CCSD(T)//ωB97X-D3(BJ) gives the gas-phase dissociative electron attachment e⁻ + Si(vinyl)3 → Si(vinyl)2⁻ + C2H3 (remark: not checked against measurements) a thermochemical threshold energy at 0 K of 1.97 eV.
r2SCAN-D4//ωB97X-D3(BJ) gives the gas-phase dissociative ionization e⁻ + SnCl2(py) → SnCl(py)⁺ + Cl + 2 e⁻ (py: pyridine) (remark: not checked against measurements) a thermochemical threshold energy at 0 K of 9.91 eV.
PBE0-D3(BJ)//ωB97X-D3(BJ) predicts that the gas-phase dissociative electron attachment e⁻ + AlMe2(iBu) → AlMe(iBu)⁻ + CH3 (remark: not checked against measurements) has a thermochemical threshold energy at 0 K of 2.51 eV.
r2SCAN-D4//ωB97X-D3(BJ) predicts that gas-phase negative ion formation via e⁻ + InBrI → InI + Br⁻ (remark: not checked against measurements) has a thermochemical threshold energy at 0 K of -1.56 eV.
PBE0-D3(BJ)//ωB97X-D3(BJ) gives the gas-phase dissociative electron attachment e⁻ + SiF2ClI → SiF2Cl + I⁻ (remark: not checked against measurements) a thermochemical threshold energy at 0 K of 0.28 eV.
B2GP-PLYP-D3(BJ)//ωB97X-D3(BJ) gives the gas-phase dissociative ionization e⁻ + SiF2(SMe) → SiF(SMe) + F⁺ + 2 e⁻ (remark: not checked against measurements) a thermochemical threshold energy at 0 K of 22.00 eV.
PBE0-D3(BJ)//ωB97X-D3(BJ) gives the gas-phase reaction e + HfCl4(NH3) → NH3⁺ + HfCl4 + 2e (remark: not checked against measurements) a thermochemical threshold energy at 0 K of 10.97 eV.
CCSD(T)//ωB97X-D3(BJ) gives the gas-phase dissociative electron attachment e⁻ + InMeF → InF + CH3⁻ (remark: not checked against measurements) a thermochemical threshold energy at 0 K of 0.38 eV.
CCSD(T)//ωB97X-D3(BJ) gives the gas-phase dissociative electron attachment e⁻ + IF3 → IF2 + F⁻ (remark: not checked against measurements) a thermochemical threshold energy at 0 K of -0.25 eV.
ωB97M-V//ωB97X-D3(BJ) gives the gas-phase dissociative ionization e⁻ + SiCpF3 → SiF3 + Cp⁺ + 2 e⁻ (remark: not checked against measurements) a thermochemical threshold energy at 0 K of 11.86 eV.
CCSD(T)//ωB97X-D3(BJ) predicts that the H⁻ + GaH⁺ ion-pair channel of gas-phase GaH2 under electron impact (remark: not checked against measurements) has a thermochemical threshold energy at 0 K of 9.41 eV.
ωB97M-V//ωB97X-D3(BJ) gives gas-phase negative ion formation via e⁻ + SiBrI2 → SiBrI + I⁻ (remark: not checked against measurements) a thermochemical threshold energy at 0 K of -1.61 eV.